Task: estimate the result of a mean-field microkinetic model on optB88-vdW//rev-vdW-DF2 (worse than guessing on published processes) for thermal ALD of Rh on Rh(100) from Rh(EtCp)(chd), then CH3OH (doses: 10 Pa for 2 s then 100 Pa for 10 s, with 5 s purges, chd: 1,3-cyclohexadiene) (remark: this model missed its lab check; the model has no sink for the precursor's carbon, so any that stays limits growth; no growth of Rh, with solid C favoured; that may be false, as this functional puts deposition too far uphill).
Answer: net Rh deposition per ALD cycle at 100 °C 0.00 atoms/nm², net Rh deposition per ALD cycle at 200 °C 0.00 atoms/nm², net Rh deposition per ALD cycle at 300 °C 0.00 atoms/nm² and net Rh deposition per ALD cycle at 400 °C 0.00 atoms/nm²